At the DFT (PBEsol) level, the Σ27 (115)[1-10] symmetric tilt grain boundary in L12 Al3Sc (remark: not checked against measurements) shows an interfacial work of separation of 2.37 J/m^2.
According to r2SCAN meta-GGA, interstitial W in amorphous Ti38B25N37 (starting positions at the largest voids, after relaxation, mean over sites) (remark: this method missed its lab check; a learned potential made the glass; the glass settled further at some sites; single hops understate the barrier to diffusion) has a smallest single-jump activation barrier of 2.47 eV and a transition-state solution energy for the easiest hop, relative to bulk tungsten of 3.37 eV.
According to HSE06-D3//r²SCAN+rVV10, GaEt3 adsorbed on β-Si3N4(0001) with 6.0 NH2 and 6.0 NH per nm² (coverage 0.67 per nm², intact) (remark: not checked against measurements) has an adsorption energy, defined as E(adsorbate/surface) − E(surface) − E(free adsorbate) of -1.28 eV.
According to r²SCAN+rVV10, a single Cu adatom on a pseudomorphic Cu overlayer one atomic layer thick on Mo(110) (remark: it's partly embedded in the top layer; the added element's arrangement is assumed) has a nearest Cu neighbor distance at the minimum-energy binding site of 2.28 Å, an adsorption height at the most stable site, measured from the clean surface's topmost atom of 0.77 Å, a Bader charge at the lowest-energy site of -0.15 e and an absolute value of the Hirshfeld-projected spin moment on the adatom, most stable site of 0.00 μB.
At the ωB97X-D3(BJ) level, gaseous GeMe3(NSi2H6)⁺ (doublet, cation of: (disilylamino)trimethylgermane) shows a Hirshfeld charge q(Ge) of 0.50 e, a minimum Hirshfeld partial charge on any one CH3 ligand of 0.01 e, a max. Hirshfeld charge on one Me ligand of 0.02 e, a Hirshfeld charge on the disilylamido ligand of 0.47 e, a Hirshfeld spin on Ge of 0.03 and a lowest Hirshfeld spin population among the CH3 ligands of 0.00.
According to r2SCAN meta-GGA, a near-interface O vacancy with added NH, for a-HfO2 on a-In2O3 (z = 1.3 Å into amorphous In2O3, with z = 0 at interface 1) (remark: one site in one model; one charge is only metastable; the glass itself may hold the carrier; the passivant doesn't stay bonded at the defect; a nearby site is lower; a lower state of another sort isn't counted; includes a wider rearrangement of the stack; its depth differs with its charge; the same calculation in HSE06 missed its lab check) has a thermodynamic transition level ε(+4/+3) relative to the valence band maximum of amorphous In2O3 of 1.53 eV.
According to CCSD(T)//ωB97X-D3(BJ), the gas-phase dissociative ionization e⁻ + BEtCl2 → BEtCl + Cl⁺ + 2 e⁻ (remark: not checked against measurements) has an Eth (thermochemical, 0 K) of 18.10 eV.
At the DFT-LDA level, polar orthorhombic (Pca21) Hf0.5Zr0.5O2 with Mo on 12.5% of the cation sites and compensating vacancies on 6.25% of the cation sites (stress-free, one quasi-random Zr14Hf12Mo4O64 cell, uniform polarization reversal through the tetragonal structure) (remark: the same calculation in r2SCAN+rVV10 missed its lab check; the tetragonal structure is distorted; real films switch at far lower fields) shows a theoretical intrinsic coercivity from the steepest slope of the polarization-reversal path, forward of 22.1 MV/cm and a theoretical intrinsic coercivity from the steepest slope of the polarization-reversal path, backward of 15.5 MV/cm.
According to HSE06 hybrid DFT, Ga on the Al site (Ga_Al) in alpha-Al2O3 (lowest-energy configuration for each charge state) (remark: the supercell may bias an open shell's anisotropy; not checked against measurements) has a strain derivative of the defect formation energy, dE_f/dε, for biaxial tension in the (001) plane, q = +1, EF at the VBM of -56 meV/%, a strain derivative of the defect formation energy for uniaxial stress along [100] (tensile strain positive), charge state +1, EF at the VBM, minimum over defect orientations of -26 meV/% and a formation energy change per unit tensile strain under [100] uniaxial stress, highest value over orientations, q = +1, EF at the valence band maximum of -16 meV/%.
According to rev-vdW-DF2, the Ir(CH2CHCH2)(CO)3 + H → Ir(CO)3 + CH3CHCH2 reaction with all species adsorbed on Ir(111) (remark: this method missed its lab check; a bond is so stretched that an adsorbate may be little more than its pieces; a ligand is bound by another atom than usual; the saddle is only one stage's, and another may be higher; a lower path, on which other bonds change too, may exist; the barrier may be far too high, as the path may not begin at the reactant's lowest pose; DFT didn't follow the whole path) has an E_act vs. separately adsorbed reactants of 1.84 eV.
At the TASK on r²SCAN geometries level, SiGe:N (F-43m, [N] = 1.5×10²¹ cm⁻³, 6.25% of the Ge sublattice) (ordered alloy, periodic dopants (q = 0, site sym. 3m), undoped r2SCAN cell, w/o SOC) (remark: not checked against measurements; another form is close in energy, and other methods may prefer it) shows a position of the L conduction-band minimum relative to Ec before doping of 0.541 eV.
According to HSE06 ΔSCF, an Al atom (bonded to 4 O at 1.70 to 1.85 Å; 4.4 Å from the defect's centre; 1.2 Å into the amorphous Al2O3 from the interface) at interstitial H (charge +1; 0.4 Å into the amorphous Al2O3 from the interface) in a stack of amorphous Al2O3 film on amorphous SiO2 (remark: atoms' shifts narrowly missed their lab check; one small model of the interface; the frozen core made Al's shifts 12% off in test molecules) has a ΔBE(Al 2p) vs. the interior mean of defect-free amorphous Al2O3 of 0.70 eV.